DFT results

Q: What does r2SCAN+SOC give for Sc2Rh5B2Si (P4/mbm, no. 127)?
A: The average DOS within approximately ±0.4 eV of the Fermi level is 0.252 states/eV per atom.

Q: What does MN15-L give for a neutral Mg-on-Cd antisite (site 3 of 3) in Mg3Cd3S5Te (Cm) (36-atom cell)?
A: The calculated widest DOS gap near the Fermi level EF is 1.804 eV and the calculated HOMO-LUMO gap is 1.804 eV.

Task: estimate the r2SCAN+rVV10 result for La2YNi (P4mm, no. 99).
Answer: average DOS within approximately ±0.4 eV of the Fermi level 1.190 states/eV per atom

Task: estimate the HSE06 result for a (100) slab of SnGeSi4 (I-4m2, no. 119) (6.0-Å-thick slab passivated with hydrogen).
Answer: nucleus-to-nucleus film thickness excluding hydrogen atoms 4.123 Å and minimum interatomic distance excluding H atoms 2.338 Å